Calculated properties

orthorhombic Zn6Te5Se in I222, No. 23
functional: PBEsol
V/N: 24.3 A^3/atom

trigonal TaSrAsO6 in P312, No. 149
functional: MACE-MPA-0 (machine-learned potential)
V/N: 14.1 A^3/atom

tetragonal ordered CdSi0.25Ge0.75N2 in P-4, No. 81
functional: PBEsol
calculated minimum direct band gap: 1.238 eV

tetragonal AlCo2Ti in P4/mmm, No. 123
functional: r²SCAN
remark: doubtful
magnetization M: 0.25 μB/atom
experiment: AlCo2Ti (L2_1, Fm-3m): saturation moment per atom 0.175 μB